Calculated properties

At the r²SCAN level, HfO2 + 3.12 at.% Sn (cation basis), orthorhombic Pbca, antipolar (zero stress, one Hf31SnO64 special quasirandom structure (SQS)) (remark: not checked against measurements) shows a relative energy (polar Pca2_1 phase = 0) of -15.1 meV per formula unit. According to HSE06 on r²SCAN geometries, an O atom (bonded to 1 In, 1 Ga and 1 Zn; 3.68 Å from the defect) at interstitial H (charge +1; as a hydroxyl; nearest metals Ga at 2.3 Å, Zn at 2.6 Å, In at 2.6 Å, Zn at 3.1 Å and Zn at 3.4 Å) in low-density amorphous structure of InGaZnO4 at 5.24 grams per cubic centimetre (remark: such values missed their lab check; a learned potential made the glass) has a ¹⁷O quadrupole coupling constant (C_Q) of 4.89 MHz.